Computed values

[r²SCAN+U+rVV10] Cu2PtF6 (space group C2/c): plasma energy = 1.90 eV, RMS Fermi velocity = 2.46 ×10⁵ m/s, product of electrical resistivity ρ and carrier mean free path λ = 51.6 ×10⁻¹⁶ Ω m², plasma frequency along the direction where it is lowest = 0.20 eV, plasma frequency along the direction where it is highest = 3.12 eV, figure of merit ρλ along the optimal transport axis = 25.1 ×10⁻¹⁶ Ω m²
[DFT (r2SCAN)] Co5TiSc2Si2 (space group P4/mbm): plasma energy = 2.67 eV, RMS Fermi velocity = 4.26 ×10⁵ m/s, product of electrical resistivity ρ and carrier mean free path λ = 31.7 ×10⁻¹⁶ Ω m², plasma frequency along the direction where it is lowest = 2.03 eV, plasma frequency along the direction where it is highest = 3.63 eV, figure of merit ρλ along the optimal transport axis = 18.4 ×10⁻¹⁶ Ω m²